Simulation summary

A surface Zn atom (bonded to 4 O; 1.2 Å below the adsorbate-free surface's top heavy atom) beside intact adsorbed iPrOH on hydroxylated wurtzite ZnO(0001) surface with 5.6 OH per nm² in bridge sites (θ = 0.92 nm⁻²) was studied in r2SCAN ΔSCF on r2SCAN+rVV10 geometries (remark: the slab has an unscreened polarization field; the slab's own field lowers the top's lines by roughly 0.2 eV against the substrate's; its calibration, in a metal, may not carry over; at best metastable, as a reacted form is lower; a bond of the surface opens), where its Zn 2p3/2 BE (vs. E_vac of the adsorbate-free surface, one-point calibration to experiment) equals 1024.21 eV.
Within transition-state theory on HSE06-D3(BJ)//r2SCAN+rVV10, the reaction O-MoF5* + H2O → O-MoF4(OH)* + HF (co-reactant's ligand exchange; following O-H* + MoF6 → O-MoF5* + HF; the grafted Mo is bonded to one O and one OH of the surface) on amorphous InGaZnO4 surface with an OH density of 6.9 nm⁻² (1.16 nm² surface cell) (remark: r2SCAN+rVV10 missed its lab check on barriers; a higher saddle may lie on the way; one patch of a glass that a learned potential made; the products lie above the transition state; the saddle may be that of another motion) is found to have a lg(k/s⁻¹), adsorbed state → TS, at 100 °C of 7.4, a lg(k/s⁻¹), adsorbed state → TS, at 200 °C of 8.7, a lg(k/s⁻¹), adsorbed state → TS, at 300 °C of 9.6 and a lg(k/s⁻¹), adsorbed state → TS, at 400 °C of 10.2.
Within HSE06, a nearest-neighbor V_O–H_i pair in theta-Al2O3 (charge 0, spin 1/2, on the O site with 3 Al at a mean 1.79 Å, about Cs symmetry, nucleus: O with 4 Al at 1.80 to 1.99 Å, 1.8 Å from the atom with the most spin, mean of 2 alike) (remark: this charge is never the stable one) is found to have a p-orbital spin population in the atom's PAW sphere of 0.023 electrons.
Within HISS, oxygen vacancy near the a-HfO2/a-SiO2 interface (model 2) (a-HfO2 side of interface 1, d = 1.0 Å) (remark: one site in one model; the same calculation in HSE06 missed its lab check) is found to have a thermodynamic transition level ε(+1/0) relative to the valence band maximum of amorphous HfO2 of 4.47 eV.
Within PBEsol on rescaled r2SCAN geometries, cleavage through a sheet of Cu on Mo sites in the (100) plane of Mo (space group Im-3m) (2.52 Cu per nm² or 1 per 4 primitive cells of the plane, neutral cell, cut between atomic planes 1.58 Å apart) (remark: not checked against measurements; may be of another magnetic state) is found to have a change in rigid work of separation per Cu atom relative to the pure crystal of -2.00 eV, a critical stress σc for rigid cleavage, estimated at the r²SCAN peak-stress opening of 38.9 GPa and a relative change in peak traction compared with the pure crystal, estimated at the r2SCAN peak opening of -7.9 %.
Within HSE06, an O vacancy with 2 N in place of 2 O beside it near the interface of amorphous Al2O3 on amorphous SiO2 (a-Al2O3 side of interface 1, d = 0.6 Å) (remark: one site in one model; the glass itself may hold the carrier; includes a wider rearrangement of the stack; this method missed its lab check) is found to have a thermodynamic transition level ε(-1/-2) relative to the valence band maximum of amorphous Al2O3 of 5.18 eV.
A C atom (bonded to 1 O at 1.43 Å and 3 Si at 1.90 to 1.95 Å; 3.0 Å from the defect's centre; 0.8 Å into the 4H-SiC from the interface at the C face (000-1) of 4H-SiC) at interstitial H (charge +1; at the interface at the C face (000-1) of 4H-SiC) in a stack of nitrided SiO2/4H-SiC (polar faces) was studied in r2SCAN ΔSCF on HSE06 geometries (remark: atoms' shifts narrowly missed their lab check; one small model of the interface), where its C 1s XPS chemical shift from the mean binding energy in the defect-free 4H-SiC interior equals 2.82 eV.
Within rev-vdW-DF2, HCl adsorbed on the mixed aluminum/cobalt-terminated (110) face of CoAl already covered with 6.6 hydrogen atoms per square nanometer (surface cell area 0.91 nm²) is found to have a net Bader charge of the adsorbate of -0.11 e, a ΔΦ_ads of 0.52 eV and a maximum harmonic vibrational wavenumber of the adsorbate of 2345 cm⁻¹.
Within binary-encounter-Bethe (BEB) theory on G0W0 levels//ωB97X-D3(BJ), gaseous GeH(GeH3) (name: (germyl)hydridogermanium) (remark: not checked against measurements) is found to have an electron kinetic energy at the ionisation cross-section peak (E_peak) of 52 eV.
Within r2SCAN+rVV10, the band of the O-H stretch of hydrogen-bonded OH bonded to Si (one mode per cell) at the reacting site before the step O-HfCl3* + MeOH → O-HfCl2(OMe)* + HCl (earlier: HfCl4 binds at O-H and loses Cl as HCl) on α-cristobalite SiO2(101) surface with 4.9 single silanol groups per nm² (cell area 1.6 nm²) (remark: such values missed their lab check in r2SCAN+rVV10) is found to have a ν̃_harm of 3634 cm⁻¹ and an ω_harm (D in place of H) of 2647 cm⁻¹.
Within ωB97M-V/SMD//B3LYP-D4, the oxidative attack of H2SO5 in water on the Si–Si bond of Si(OH)2-Si at a (100)-type edge of the hydrogen-terminated Si10 cage model of silicon (multi-step oxidation pathway, 3 extra explicit waters, 1 mol L⁻¹ pre-associated etchant) (remark: this method missed its lab check) is found to have a G(reactant complex) − G(separated reactants) at 25 °C of 18.3 kJ/mol, a first transition-state free energy with respect to infinitely separated reactants (silicon–oxygen bond formation and hydrogen transfer, 25 °C) of 75.9 kJ/mol, a ΔG(separated reactants → intermediate adduct) at 25 °C of 45.3 kJ/mol, a ΔG(TS2) vs. separated reactants (Si–O forming, Si–Si and O–O breaking, 2 H transfers, 25 °C) of 80.0 kJ/mol and a ΔG of the product complex vs. separated reactants (25 °C) of -505.7 kJ/mol.
Within r2SCAN, a nearest-neighbor F_O–P_Si pair in sinoite (Si2N2O) (charge -2, C1 symmetry, atom: the defect's F, with 1 Si as neighbours) is found to have a single-atom spring constant k_max along the stiffest direction with all other atoms clamped of 36.8 eV/Å², an on-site force constant along the intermediate principal axis (all other atoms fixed) of 3.64 eV/Å² and a lowest eigenvalue of the single-atom Hessian (all other atoms frozen) of 2.87 eV/Å².
Within r2SCAN-D4/SMD//B3LYP-D4, the aqueous cleavage of the Ge-Si bond of GeH2-Si on an edge of a ten-atom cage cut from silicon and capped with H, as on a (100) face, with Si elsewhere (a cluster model of SiGe) by OH⁻ (3 further explicit waters, etchant at 1 mol/L, direct path with no adduct) (remark: this method missed its lab check; ωB97M-V's barriers for Ge and SiGe are far above those from measured etch rates) is found to have a maximum Gibbs energy rise from the reactants or any minimum to a later transition state at 25 °C of 103.2 kJ/mol and a base-10 logarithm of the per-bond Eyring rate in s⁻¹ at 25 °C and an etchant concentration of 1 mol L⁻¹ of -5.3.
the gas-phase dissociation TeMe(OSiMe3)⁻ → TeMe⁻ + OSiMe3 was studied in ωB97M-V//ωB97X-D3(BJ) (remark: not checked against measurements), where its E_diss at 0 K equals 1.96 eV.
a shorted thin-film capacitor of wurtzite-structured Al0.67Sc0.33N(0001) with Ti-terminated TiN(111) as top and bottom electrodes (8 cation planes thick, ordered alloy with zigzag chains of the rarer cation, rock-salt TiN strained to fit the film, abrupt single-domain model, with W in place of the metal of the electrode's first plane at its top interface, at the bottom electrode) was studied in RPBE on r2SCAN+rVV10 geometries (remark: the same calculation in r2SCAN+rVV10 missed its lab check; the electrode is strained by up to 5.6%; an electrode reconstructed; includes any change in the interface's bonding), where its change in electron barrier height on polarisation reversal (pointing away from the electrode minus towards it) equals -0.95 eV.
Within r2SCAN, an O atom (bonded to 1 In and 3 Zn; 2.65 Å from the defect) at an O vacancy holding one H (charge -1; as H on metal; the missing O was bonded to 5 Zn; nearest metals Zn at 1.8 Å, Zn at 1.9 Å, Zn at 2.1 Å, Zn at 2.2 Å and Zn at 2.3 Å) in amorphous In-Zn oxide (In:Zn = 1:2) (remark: not checked against measurements; a learned potential made the glass; it may ionize in a larger cell; metals trap two of the electrons, and in HSE06 such forms are almost never as stable as charge +1; without the cell's charged background, about 0.2 eV higher per unit of positive charge; with the core hole its sign may differ) is found to have an initial-state ΔBE(O 1s) vs. the O mean in the defect-free film of -0.03 eV and a ΔEB(O 1s, initial state) with respect to the same site in the defect-free cell of 0.17 eV.